At the DFT-HSE06 level, a tungsten atom occupying a titanium lattice site (W_Ti) (site 2 of 2) in HfTi₂VO₈ in Pm (1 out of 4) (remark: doubtful) shows a cell spin magnetic moment of 3.997 μB.
At the DFT-PBEsol level, a strontium atom occupying a potassium lattice site (Sr_K) (10-fold site) in K₃ZnH₅ in I4/mcm (1 out of 12) (remark: doubtful) shows a cell spin magnetic moment of 0.205 μB and a largest atomic spin magnetic moment of 0.019 μB.
At the vdW-DF2 level, an oxygen atom occupying a fluorine lattice site (O_F) in CrF₃ in R-3c (1 out of 24) shows a cell spin magnetic moment of 23 μB and a largest atomic spin magnetic moment of 2.739 μB.
According to DFT-PBE, an arsenic atom occupying a selenium lattice site (As_Se) (site 4 of 5) in NbMo₃Se₅Te₃ in P3m1 (x_As = 20%) has a cell spin magnetic moment of 0.000 μB and a largest atomic spin magnetic moment of 0.000 μB.
According to DFT-PBEsol, an arsenic atom occupying a selenium lattice site (As_Se) (site 1 of 4) in a sheet of Sn₂GeS₂Se₄ (x_As = 12.5%) (remark: doubtful) has a cell spin magnetic moment of 0.314 μB and a largest atomic spin magnetic moment of 0.040 μB.
At the DFT-PBE level, a neutral boron vacancy (V_B) (site 1 of 2) in AlBN₂ in Cm (32-atom supercell) shows a cell spin magnetic moment of 2.999 μB and a largest atomic spin magnetic moment of 0.597 μB.
According to DFT-r2SCAN, a neutral sulfur vacancy (V_S) in CsLaS₂ in R-3m (+2% biaxial strain in the (0001) plane of the ordered structure, 28-atom supercell) (remark: doubtful: the moment doesn't fit the electron count, so bands are partly filled on this k-mesh) has a cell spin magnetic moment of 0.799 μB and a largest atomic spin magnetic moment of 0.031 μB.
According to DFT-HSE06, an aluminum atom occupying a zinc lattice site (Al_Zn) in K₄ZnAsP in R3m (1 out of 4) (remark: doubtful) has a cell spin magnetic moment of 1 μB.
At the DFT-PBEsol level, Co substituting for Li in InLiO in P4/mmm (25% Co) shows a cell spin magnetic moment of 1.004 μB and a largest atomic spin magnetic moment of 0.928 μB.
At the DFT-PBE level, a phosphorus atom occupying an oxygen lattice site (P_O) (site 5 of 8) in ordered Hf₀.₂₅Ti₀.₇₅O₂ in Pm (1 out of 16) shows a cell spin magnetic moment of 1 μB and a largest atomic spin magnetic moment of 0.765 μB.
At the DFT-r2SCAN level, a cadmium atom occupying an aluminum lattice site (Cd_Al) in AlInGa₂O₆ in R3 (1 out of 4) shows a cell spin magnetic moment of 1 μB and a largest atomic spin magnetic moment of 0.132 μB.
According to DFT (LDA), a neutral chromium-on-manganese antisite (Cr_Mn) in MnCr₂S₄ in I4₁/amd (28-atom supercell) (remark: doubtful: the moment doesn't fit the electron count, so bands are partly filled on this k-mesh) has a cell spin magnetic moment of 36.46 μB and a largest atomic spin magnetic moment of 3.404 μB.
According to DFT-PBE, a mercury atom occupying an aluminum lattice site (Hg_Al) in ScGaAlN₃ in I4mm (1-in-5 doping, with -2% equibiaxial strain parallel to (001)) (remark: doubtful: the moment doesn't fit the electron count, so bands are partly filled on this k-mesh) has a cell spin magnetic moment of 0.889 μB and a largest atomic spin magnetic moment of 0.114 μB.
At the DFT (LDA) level, a neutral N vacancy (site 2 of 2) in beta-Ge3N4 in P63/m (28-atom cell) (remark: doubtful) shows a cell spin magnetic moment of 0.358 μB and a largest atomic spin magnetic moment of 0.028 μB.
At the DFT-r2SCAN level, a sodium atom occupying a strontium lattice site (Na_Sr) in strontiofluorite (SrF₂) (1 out of 8) shows a cell spin magnetic moment of 1 μB and a largest atomic spin magnetic moment of 0.096 μB.
According to DFT-r2SCAN, a silver atom occupying a silicon lattice site (Ag_Si) (site 1 of 2) in ordered Ge₀.₂₅Si₀.₇₅O₂ in Immm (1 out of 9) (remark: doubtful) has a cell spin magnetic moment of 0.500 μB and a largest atomic spin magnetic moment of 0.215 μB.
At the DFT-PBEsol level, a neutral lithium vacancy (V_Li) (next to 1 As, 4 Li and 3 Sb) in ordered Li₃Sb₀.₅As₀.₅ in R-3m (32-atom supercell) (remark: doubtful) shows a cell spin magnetic moment of 0.315 μB and a largest atomic spin magnetic moment of 0.024 μB.
At the LDA+U level, an iron atom occupying a manganese lattice site (Fe_Mn) in MnSiO₄ in Cmmm (1 out of 6) shows a cell spin magnetic moment of 1.004 μB and a largest atomic spin magnetic moment of 3.534 μB.
According to vdW-DF-cx, a cadmium atom occupying a boron lattice site (Cd_B) in cristobalite-type BPO₄ in I-4 (1 out of 5) has a cell spin magnetic moment of 1 μB and a largest atomic spin magnetic moment of 0.080 μB.
At the DFT-r2SCAN level, a neutral In vacancy in Sc3InN4 in I4/mmm (32-atom cell) (remark: doubtful) shows a cell spin magnetic moment of 0.362 μB and a largest atomic spin magnetic moment of 0.053 μB.
According to PBE+D3(BJ), a vanadium atom occupying a molybdenum lattice site (site 2 of 2) in W₂Mo₂SSe₇ in Cm (x_V = 25%) (remark: doubtful: the moment doesn't fit the electron count, so bands are partly filled on this k-mesh) has a cell spin magnetic moment of 0.688 μB and a largest atomic spin magnetic moment of 0.242 μB.
According to DFT-PBE, a nitrogen atom occupying an oxygen lattice site (N_O) in H₄FeO₂Cl₂ in C2/m (x_N = 25%) has a cell spin magnetic moment of 9 μB and a largest atomic spin magnetic moment of 3.755 μB.
At the DFT-PBEsol level, a neutral boron vacancy (V_B) in KBe₂BO₃F₂ in R32 (36-atom supercell) shows a cell spin magnetic moment of 3 μB and a largest atomic spin magnetic moment of 0.746 μB.
At the DFT-PBE level, a neutral ruthenium-on-iridium antisite (Ru_Ir) (site 2 of 2) in TiRuIr₂O₈ in Pmmm (24-atom supercell) (remark: doubtful) shows a cell spin magnetic moment of 0.788 μB.
According to DFT-PBE, a silicon atom occupying an arsenic lattice site (Si_As) (site 5 of 6) in In₂AlAs₃ in P3m1 (1 out of 24) (remark: doubtful: the moment doesn't fit the electron count, so bands are partly filled on this k-mesh) has a cell spin magnetic moment of 0.555 μB and a largest atomic spin magnetic moment of 0.072 μB.
According to BLYP, a nitrogen atom occupying an oxygen lattice site (N_O) in rock-salt ZnO (1 out of 16) (remark: doubtful: the moment doesn't fit the electron count, so bands are partly filled on this k-mesh) has a cell spin magnetic moment of 0.809 μB and a largest atomic spin magnetic moment of 0.207 μB.
At the DFT-PBEsol level, an antimony atom occupying a tin lattice site (Sb_Sn) in HfSnSi₂O₈ in I-4m2 (1 out of 4) shows a cell spin magnetic moment of 0.905 μB and a largest atomic spin magnetic moment of 0.268 μB.
According to DFT-PBEsol, Sb substituting for Zr in ZrSiO4 in Imm2 (under -1.5% of biaxial strain in the (110) plane (on the ordered crystal's own axes), 25% Sb) has a cell spin magnetic moment of 1 μB and a largest atomic spin magnetic moment of 0.196 μB.
According to DFT-PBEsol, a neutral Hf-on-Mg antisite (6-fold site) in Mg4HfZrO8 in C2/m (28-atom cell) (remark: doubtful: the moment doesn't fit the electron count, so bands are partly filled on this k-mesh) has a cell spin magnetic moment of 1.316 μB and a largest atomic spin magnetic moment of 0.267 μB.
At the DFT-r2SCAN level, a neutral F interstitial in Li4NF in I41/a (24-atom cell) shows a cell spin magnetic moment of 1 μB and a largest atomic spin magnetic moment of 0.247 μB.
At the DFT-r2SCAN level, an antimony atom occupying a titanium lattice site (Sb_Ti) (site 1 of 2) in LaTi₂TaO₈ in I-4m2 (1 out of 6) (remark: doubtful: the moment doesn't fit the electron count, so bands are partly filled on this k-mesh) shows a cell spin magnetic moment of 0.778 μB and a largest atomic spin magnetic moment of 0.153 μB.
At the DFT-PBE level, a neutral manganese-on-cadmium antisite (Mn_Cd) in CdMnSe₂ in C2/m (32-atom supercell) shows a cell spin magnetic moment of 5 μB and a largest atomic spin magnetic moment of 4.614 μB.